Calculated properties

crystal; space group; case; theory; remark; result
lead oxalate (PbC2O4); P-1; free-standing 2D crystal, number of layers: 2; LDA; -; theoretical lowest direct band-gap energy E_dir 2.731 eV
GaAl2Sb3(010) slab; Imm2; 19.6-Å-thick slab; PBEsol; -; ionisation energy 4.71 eV
Pb3GeSn2(11-20) slab; P3m1; 7.1-Å-thick slab; WC; doubtful: it includes the strain energy of another functional's geometry; specific surface energy 0.35 J/m2
TiSi2C3; P63mc; -; PBE; doubtful; "average ε∞ 11.18; isotropically averaged refractive index n(λ → ∞) 3.344"